[r2SCAN] Pt3Sb2 [P-3m1]: width of the hyperbolic region = 0.00 eV, average imaginary part of the interband relative permittivity (800–2500 nm) = 40
[r2SCAN] Ca3IrZn3 [C2/m]: width of the hyperbolic region = 0.00 eV, average imaginary part of the interband relative permittivity (800–2500 nm) = 33
[r2SCAN] La4N3F [Cmmm]: width of the hyperbolic region = 0.00 eV, average imaginary part of the interband relative permittivity (800–2500 nm) = 8.1
[r2SCAN] Ca2Ag5Zn4 [Immm]: width of the hyperbolic region = 0.00 eV, average imaginary part of the interband relative permittivity (800–2500 nm) = 39
[r2SCAN] LaPtIn5 [P4/mmm]: width of the hyperbolic region = 0.00 eV, average imaginary part of the interband relative permittivity (800–2500 nm) = 31
[r2SCAN] Ni2Cu3Zn3 [P-62m]: width of the hyperbolic region = 0.00 eV, average imaginary part of the interband relative permittivity (800–2500 nm) = 32
[r2SCAN] δ-WN [P-6m2]: width of the hyperbolic region = 0.00 eV, average imaginary part of the interband relative permittivity (800–2500 nm) = 31
[r2SCAN] Zr3RhSe [Cmcm]: width of the hyperbolic region = 0.00 eV, average imaginary part of the interband relative permittivity (800–2500 nm) = 36
[r2SCAN] La4Cu3O4Se4 [I-42m]: width of the hyperbolic region = 0.17 eV, average imaginary part of the interband relative permittivity (800–2500 nm) = 0.45
[r2SCAN] Y2PdSn6 [Cmmm]: width of the hyperbolic region = 0.00 eV, average imaginary part of the interband relative permittivity (800–2500 nm) = 41
[r2SCAN] Sr8Pt2Au3 [Cmmm]: width of the hyperbolic region = 0.00 eV, average imaginary part of the interband relative permittivity (800–2500 nm) = 32
[r2SCAN] Sr4Pd3In [Pmm2]: width of the hyperbolic region = 0.00 eV, average imaginary part of the interband relative permittivity (800–2500 nm) = 26
[r2SCAN] ScGe2 [I4_1/amd]: width of the hyperbolic region = 0.00 eV, average imaginary part of the interband relative permittivity (800–2500 nm) = 39
[r2SCAN] Sr2RhPt3As4 [P-4m2]: width of the hyperbolic region = 0.00 eV, average imaginary part of the interband relative permittivity (800–2500 nm) = 27
[r2SCAN] SrRhIrGe2 [P4/nmm]: width of the hyperbolic region = 0.00 eV, average imaginary part of the interband relative permittivity (800–2500 nm) = 44
[r2SCAN] Ca2Mg3Pt2Ga [Cm]: width of the hyperbolic region = 0.00 eV, average imaginary part of the interband relative permittivity (800–2500 nm) = 40
[r2SCAN] Sr7Au3 [P6_3mc]: width of the hyperbolic region = 0.00 eV, average imaginary part of the interband relative permittivity (800–2500 nm) = 33
[r2SCAN] Sr2Pd4Sn3Bi [P-4m2]: width of the hyperbolic region = 0.00 eV, average imaginary part of the interband relative permittivity (800–2500 nm) = 37
[r2SCAN+rVV10] CaLa2MgO [P4/mmm]: width of the hyperbolic region = 0.00 eV, average imaginary part of the interband relative permittivity (800–2500 nm) = 26
[r2SCAN] Nb2MoRu [P4/mmm]: width of the hyperbolic region = 0.00 eV, average imaginary part of the interband relative permittivity (800–2500 nm) = 42
[r2SCAN] Ag3Ga4 [P-1]: width of the hyperbolic region = 0.00 eV, average imaginary part of the interband relative permittivity (800–2500 nm) = 65
[r2SCAN+rVV10] SnGeSb2 [R-3m]: width of the hyperbolic region = 0.00 eV, average imaginary part of the interband relative permittivity (800–2500 nm) = 63
[r2SCAN] YAuZn4 [Cmcm]: width of the hyperbolic region = 0.00 eV, average imaginary part of the interband relative permittivity (800–2500 nm) = 50
[r2SCAN] Zr3Si [I4/mmm]: width of the hyperbolic region = 0.00 eV, average imaginary part of the interband relative permittivity (800–2500 nm) = 45